First-principles data

a-InGaZnO$_{4}$ (cooling rate 270 K/ps), O atom (bonded to 1 In, 1 Ga and 2 Zn; 3.43 Å from the defect) at interstitial H (charge +1; as a hydroxyl; nearest metals Ga at 2.4 Å, Zn at 2.4 Å, Zn at 2.6 Å, Zn at 2.9 Å and Zn at 3.2 Å)
functional: HSE06 on r²SCAN geometries
remark: such values missed their lab check; a learned potential made the glass
¹⁷O quadrupole coupling C_Q (eQV_zz/h): -2.11 MHz